DFT results

We ran a calculation of effective masses (r²SCAN on HSE06's structure, without spin-orbit coupling) on monoclinic ZnGaSnP3 (No. 8) and found that its lowest hole effective mass in any crystal direction is 0.17 m0, its maximum eigenvalue of the hole effective-mass tensor is 3.13 m0, its energy separation to the next band at the valence band maximum is 0.10 eV, its minimum CB to CB+1 separation ΔE_min around the CBM is 0.25 eV, its smallest separation ΔE_min to the next band for near-edge hole states is 0.07 eV and its average effective mass of the heavier carrier (r2SCAN) is 0.36 m0. When orthorhombic SbSBr (No. 62) is calculated with a calculation of effective masses (r²SCAN on HSE06+D3's structure, without spin-orbit coupling), the lowest hole effective mass in any crystal direction is 0.62 m0, the maximum eigenvalue of the hole effective-mass tensor is 1.29 m0, the energy separation to the next band at the valence band maximum is 0.39 eV, the minimum CB to CB+1 separation ΔE_min around the CBM is 0.00 eV, the smallest separation ΔE_min to the next band for near-edge hole states is 0.23 eV and the limited conduction-band density-of-states mass md from r²SCAN is 1.46 m0. We ran a calculation of effective masses (r²SCAN on HSE06+D3's structure, without spin-orbit coupling) on monoclinic CuSe2Br (No. 14) and found that its lowest hole effective mass in any crystal direction is 0.82 m0, its maximum eigenvalue of the hole effective-mass tensor is 5.25 m0, its energy separation to the next band at the valence band maximum is 0.12 eV, its minimum CB to CB+1 separation ΔE_min around the CBM is 0.00 eV and its smallest separation ΔE_min to the next band for near-edge hole states is 0.00 eV. When hexagonal Y2O2S (P-3m1) is calculated with a calculation of effective masses (r²SCAN on HSE06's structure, without spin-orbit coupling), the lowest hole effective mass in any crystal direction is 0.79 m0, the maximum eigenvalue of the hole effective-mass tensor is 6.37 m0, the energy separation to the next band at the valence band maximum is 0.00 eV, the min[E_CB2(k) − E_CB1(k)] for k near the CBM (r2SCAN) is 2.06 eV and the smallest separation ΔE_min to the next band for near-edge hole states is 0.00 eV. When chalcopyrite CuGaS2 is calculated with a calculation of effective masses (r²SCAN on HSE06's structure, without spin-orbit coupling), the lowest hole effective mass in any crystal direction is 0.75 m0, the maximum eigenvalue of the hole effective-mass tensor is 1.16 m0, the energy separation to the next band at the valence band maximum is 0.14 eV, the minimum CB to CB+1 separation ΔE_min around the CBM is 1.10 eV and the smallest separation ΔE_min to the next band for near-edge hole states is 0.08 eV. When it is measured, the hole mass is 0.69 m_e (chalcopyrite). We ran a calculation of effective masses (r²SCAN on HSE06+D3's structure, without spin-orbit coupling) on tetragonal Pd2OBr2 (No. 141) and found that its lowest hole effective mass in any crystal direction is 0.91 m0, its maximum eigenvalue of the hole effective-mass tensor is 1.18 m0, its energy separation to the next band at the valence band maximum is 0.00 eV, its minimum CB to CB+1 separation ΔE_min around the CBM is 0.55 eV, its smallest separation ΔE_min to the next band for near-edge hole states is 0.00 eV and its largest r²SCAN effective mass of either carrier type along any direction is 2.62 m0. When Ba2MgTeO6 (Fm-3m) is calculated with a calculation of effective masses (r²SCAN on HSE06's structure, without spin-orbit coupling), the lowest hole effective mass in any crystal direction is 2.13 m0, the maximum eigenvalue of the hole effective-mass tensor is 2.13 m0, the energy separation to the next band at the valence band maximum is 0.00 eV, the minimum CB to CB+1 separation ΔE_min around the CBM is 2.61 eV and the smallest separation ΔE_min to the next band for near-edge hole states is 0.00 eV. We ran a calculation of effective masses (r²SCAN on HSE06's structure, without spin-orbit coupling) on rhombohedral KLuS2 (No. 166) and found that its lowest hole effective mass in any crystal direction is 0.58 m0, its maximum eigenvalue of the hole effective-mass tensor is 4.51 m0, its energy separation to the next band at the valence band maximum is 0.00 eV, its minimum CB to CB+1 separation ΔE_min around the CBM is 2.54 eV, its smallest separation ΔE_min to the next band for near-edge hole states is 0.00 eV and its average effective mass of the heavier carrier (r2SCAN) is 0.82 m0.